Computed values

Q: What does r2SCAN+rVV10 give for a freestanding (010)-oriented brookite (Pbca) TiO<sub>2</sub> film 6 cation layers thick (reference cell for hkl: 9.2 × 5.4 × 5.1 Å, adsorbate loading per face: 2 H<sub>2</sub>O per 47 Å²) (remark: not checked against measurements)?
A: The bulk-referenced out-of-plane strain between cation planes 1 and 2 (labeled from the surface, two-face average) is -0.4 %, the bulk-referenced out-of-plane strain between cation planes 2 and 3 (labeled from the surface, two-face average) is 0.1 % and the bulk-referenced out-of-plane strain between cation planes 3 and 4 (labeled from the surface, two-face average) is 0.0 %.

Task: estimate the r2SCAN+rVV10 result for an antipolar Pbca ZrO<sub>2</sub> (001) slab in vacuum (6 cation layers) (indices based on a 10.1 × 5.3 × 5.1 Å unit cell, +3% in-plane biaxial strain, no adsorbates) (remark: this method missed its lab check; it may have no barrier to the lower form; only metastable).
Answer: bulk-referenced out-of-plane strain between cation planes 1 and 2 (labeled from the surface, two-face average) 1.4 %, bulk-referenced out-of-plane strain between cation planes 2 and 3 (labeled from the surface, two-face average) 2.2 % and bulk-referenced out-of-plane strain between cation planes 3 and 4 (labeled from the surface, two-face average) 2.0 %